Computed values

With r2SCAN+rVV10, we obtain for an unsupported (-111) nanosheet comprising 6 cationic layers of m-ZrO2 (P21/c) (H2O coverage of 2 per face, 1 Sr in place of Zr and 1 missing O per 44 Å² cell, dopants in the second cation plane from the surface) (remark: this method missed its lab check) a strontium segregation energy relative to the mid-slab position, negative values favorable of -0.211 eV per Sr. Calculations on a freestanding MgO thin film with (100) surfaces and 7 cation layers derived from the Fm-3m rocksalt structure (bare 3×3 supercell of 79 Å² with 1 Sr substituting for Mg, dopants in the surface cation layer) with LDA on r2SCAN+rVV10 geometries (remark: the same calculation in r2SCAN+rVV10 missed its lab check) yield a strontium segregation energy relative to the mid-slab position, negative values favorable of -2.428 eV per Sr.